| formula | system | theory | remark | result |
|---|---|---|---|---|
| non-crystalline In–Ga–Zn oxide with [In]:[Ga]:[Zn] = 1:3:2 | Ga atom (bonded to 5 O; 2.57 Å from the defect) at interstitial H (charge -1; as H on metal; nearest metals Zn at 1.9 Å, In at 1.9 Å, Ga at 2.6 Å, In at 2.8 Å and Zn at 2.8 Å) | LAK on r2SCAN geometries | such values missed their lab check; a learned potential made the glass; usually not the lowest form at this charge; includes a lasting rearrangement of the glass | ⁷¹Ga quadrupolar coupling constant C_Q -14.0 MHz |
| amorphous Ga2O3 | Ga atom (bonded to 5 O; 3.77 Å from the defect) at an O vacancy holding one H (charge -1; as H on metal; the missing O was bonded to 3 Ga; nearest metals Ga at 1.3 Å, Ga at 1.8 Å, Ga at 2.5 Å, Ga at 3.0 Å and Ga at 3.1 Å) | LAK on r2SCAN geometries | such values missed their lab check; a learned potential made the glass; metals trap two of the electrons, and in HSE06 such forms are almost never as stable as charge +1 | ⁷¹Ga quadrupolar coupling constant C_Q -15.0 MHz |
| amorphous In-Ga oxide (In:Ga = 1:5) | Ga atom (with a share of the trapped electrons; neighbours O at 1.86, 1.88 and 1.89 Å; nearest metal Ga at 2.56 Å; 1.65 Å from the defect) at an O vacancy (charge 0; the missing O was bonded to 4 Ga; nearest metals Ga at 1.3 Å, Ga at 1.6 Å, Ga at 2.3 Å, Ga at 2.3 Å and Ga at 3.4 Å) | LAK on r2SCAN geometries | such values missed their lab check; a learned potential made the glass | ⁷¹Ga quadrupolar coupling constant C_Q 10.2 MHz; electric field gradient asymmetry parameter 0.52 |
| non-crystalline In–Ga–Zn oxide with [In]:[Ga]:[Zn] = 5:1:3 | Ga atom (bonded to 4 O; 2.44 Å from the defect) at interstitial H (charge +1; as a hydroxyl; nearest metals Ga at 2.4 Å, Zn at 2.5 Å, Zn at 2.6 Å, Zn at 3.1 Å and Ga at 3.2 Å) | HSE06 on r2SCAN geometries | such values missed their lab check; a learned potential made the glass; includes a lasting rearrangement of the glass | ⁷¹Ga quadrupolar coupling constant C_Q 12.8 MHz |
| amorphous InGaZnO₄ (a-InGaZnO₄) | Ga atom (bonded to 4 O; 3.14 Å from the defect) at interstitial H (charge +1; as a hydroxyl; nearest metals In at 2.5 Å, In at 2.7 Å, Ga at 2.7 Å, Ga at 2.9 Å and In at 3.1 Å) | HSE06 on r2SCAN geometries | such values missed their lab check; a learned potential made the glass | ⁷¹Ga quadrupolar coupling constant C_Q 12.7 MHz |
| amorphous In-Ga-Zn oxide (In:Ga:Zn = 3:1:2) | Ga atom (bonded to 4 O; 3.68 Å from the defect) at interstitial H (charge -1; as H on metal; nearest metals Zn at 1.6 Å, In at 2.1 Å, Zn at 2.6 Å, Zn at 2.7 Å and Zn at 3.1 Å) | r2SCAN | such values missed their lab check; a learned potential made the glass; usually not the lowest form at this charge; the sign means little, as η is near 1 | ⁷¹Ga quadrupolar coupling constant C_Q 13.5 MHz; electric field gradient asymmetry parameter 0.99 |
| non-crystalline In–Ga–Zn oxide with [In]:[Ga]:[Zn] = 1:2:1 | Ga atom (bonded to 4 O; 3.90 Å from the defect) at an O vacancy (charge +2; the missing O was bonded to 2 Ga and 1 Zn; nearest metals Zn at 2.2 Å, Ga at 2.3 Å, Ga at 2.3 Å, Ga at 3.0 Å and Ga at 3.2 Å) | r2SCAN | such values missed their lab check; a learned potential made the glass | ⁷¹Ga quadrupolar coupling constant C_Q 20.0 MHz; electric field gradient asymmetry parameter 0.76 |
| amorphous In-Ga oxide (In:Ga = 2:1) | Ga atom (neighbours O at 1.89, 1.91, 2.02, 2.03, 2.10 and 2.23 Å; nearest metal Ga at 2.99 Å; 2.65 Å from the defect) at interstitial H (charge +1; as a hydroxyl; nearest metals Ga at 2.5 Å, Ga at 2.6 Å, Ga at 2.6 Å, In at 2.8 Å and In at 2.9 Å) | HSE06 on r2SCAN geometries | such values missed their lab check; a learned potential made the glass | ⁷¹Ga quadrupolar coupling constant C_Q -26.1 MHz; electric field gradient asymmetry parameter 0.75 |
| non-crystalline In–Ga–Zn oxide with [In]:[Ga]:[Zn] = 1:1:4 | Ga atom (bonded to 4 O and 1 H; to 5 O without the defect; 1.85 Å from the defect) at an O vacancy holding one H (charge -1; as H on metal; the missing O was bonded to 1 In, 1 Ga and 2 Zn; nearest metals Zn at 1.6 Å, In at 1.6 Å, Zn at 2.1 Å, Zn at 2.4 Å and Ga at 2.9 Å) | LAK on r2SCAN geometries | such values missed their lab check; a learned potential made the glass; it may ionize in a larger cell; metals trap two of the electrons, and in HSE06 such forms are almost never as stable as charge +1 | ⁷¹Ga quadrupolar coupling constant C_Q -18.4 MHz |
| non-crystalline In–Ga–Zn oxide with [In]:[Ga]:[Zn] = 3:2:1 | Ga atom (bonded to 4 O; to 5 O without the defect; 2.53 Å from the defect) at interstitial H (charge +1; as a hydroxyl; nearest metals Zn at 2.4 Å, Ga at 2.5 Å, In at 2.6 Å, In at 2.9 Å and Ga at 3.0 Å) | LAK on r2SCAN geometries | such values missed their lab check; a learned potential made the glass | ⁷¹Ga quadrupolar coupling constant C_Q -14.4 MHz |
| non-crystalline In–Ga–Zn oxide with [In]:[Ga]:[Zn] = 10:1:1 | Ga atom (bonded to 6 O; 3.65 Å from the defect) at an O vacancy (charge 0; the missing O was bonded to 4 In; nearest metals In at 1.7 Å, In at 2.3 Å, In at 2.6 Å, In at 2.7 Å and Ga at 3.4 Å) | r2SCAN | such values missed their lab check; a learned potential made the glass; it may ionize in a larger cell | ⁷¹Ga quadrupolar coupling constant C_Q -10.7 MHz; electric field gradient asymmetry parameter 0.88 |
| amorphous In-Ga-O with In:Ga = 1:1 | Ga atom (bonded to 4 O; 2.54 Å from the defect) at an O vacancy holding one H (charge -1; as H on metal; the missing O was bonded to 1 In and 2 Ga; nearest metals In at 1.5 Å, Ga at 1.7 Å, Ga at 2.7 Å, Ga at 3.5 Å and In at 3.7 Å) | r2SCAN | such values missed their lab check; a learned potential made the glass; metals trap two of the electrons, and in HSE06 such forms are almost never as stable as charge +1 | ⁷¹Ga quadrupolar coupling constant C_Q 22.1 MHz; electric field gradient asymmetry parameter 0.72 |
| amorphous Ga-Zn-O with Ga:Zn = 1:2 | Ga atom (bonded to 4 O; 3.02 Å from the defect) at interstitial H (charge -1; as a hydroxyl; nearest metals Zn at 2.4 Å, Ga at 2.4 Å, Zn at 2.4 Å, Zn at 2.7 Å and Zn at 2.7 Å) | HSE06 on r2SCAN geometries | such values missed their lab check; a learned potential made the glass; metals trap two of the electrons, and in HSE06 such forms are almost never as stable as charge +1 | ⁷¹Ga quadrupolar coupling constant C_Q -18.8 MHz |
| non-crystalline In–Ga–Zn oxide with [In]:[Ga]:[Zn] = 2:1:1 | Ga atom (bonded to 4 O; 3.47 Å from the defect) at an O vacancy holding one H (charge +1; as H on metal; the missing O was bonded to 3 In and 1 Zn; nearest metals In at 1.9 Å, In at 2.2 Å, In at 2.3 Å, Ga at 3.5 Å and Zn at 3.5 Å) | LAK on r2SCAN geometries | such values missed their lab check; a learned potential made the glass; includes a lasting rearrangement of the glass; the sign means little, as η is near 1 | ⁷¹Ga quadrupolar coupling constant C_Q -5.7 MHz |
| amorphous Ga-Zn-O with Ga:Zn = 5:1 | Ga atom (with a share of the trapped electrons; neighbours O at 1.85, 1.97 and 2.01 Å; nearest metal Ga at 2.58 Å; 1.45 Å from the defect) at an O vacancy (charge 0; the missing O was bonded to 3 Ga; nearest metals Ga at 1.4 Å, Ga at 1.5 Å, Ga at 2.1 Å, Ga at 3.2 Å and Ga at 3.3 Å) | LAK on r2SCAN geometries | such values missed their lab check; a learned potential made the glass | ⁷¹Ga quadrupolar coupling constant C_Q -30.7 MHz; electric field gradient asymmetry parameter 0.25 |
| amorphous Ga-Zn-O with Ga:Zn = 1:5 | Ga atom (bonded to 4 O at 1.79 to 1.94 Å) (the lower in coupling of 2 such), sample 2, generated by quenching, no defect introduced | LAK on r2SCAN geometries | such values missed their lab check; a learned potential made the glass | ⁷¹Ga quadrupolar coupling constant C_Q -22.7 MHz |